compound & space group & case & functional & remark & result \\
\hline
NiAs-type SnCu (10-10) surface & P63/mmc, no. 194 & 14.3 Å thick film & DFT (r2SCAN) & doubtful & mean density of states in a window of roughly ±0.2 eV centred on E_F 0.357 states/eV per atom \\
orthorhombic strontium monosilicide & Cmcm, no. 63 & - & DFT-LDA & - & mean density of states in a window of roughly ±0.2 eV centred on E_F 0.388 states/eV per atom \\
orthorhombic copper diselenide (100) surface & - & 5.0 Å thick film & DFT (PBEsol) & - & mean density of states in a window of roughly ±0.2 eV centred on E_F 0.583 states/eV per atom \\
orthorhombic TiVSi4 & Amm2, no. 38 & - & AM05 & - & mean density of states in a window of roughly ±0.2 eV centred on E_F 0.531 states/eV per atom \\
orthorhombic Si2CGe (100) surface & Pmn21, no. 31 & 4.9 Å thick film & DFT (PBEsol) & - & mean density of states in a window of roughly ±0.2 eV centred on E_F 0.348 states/eV per atom \\
trigonal Pt2CuAl6 (10-10) surface & P-3m1, no. 164 & 10.8 Å thick film & DFT (PBEsol) & - & mean density of states in a window of roughly ±0.2 eV centred on E_F 0.412 states/eV per atom \\
monoclinic Fe2Pt3Ni (001) surface & P2/m, no. 10 & 6.6 Å thick film & RPBE & - & mean density of states in a window of roughly ±0.2 eV centred on E_F 1.093 states/eV per atom; spin polarization around the Fermi energy -58.05 %; largest single-site spin moment (m_max) 3.107 μ_B \\
Pt3Ge & C2/m & (010) surface, 11.7 Å film & DFT (PBEsol) & - & mean density of states in a window of roughly ±0.2 eV centred on E_F 0.614 states/eV per atom \\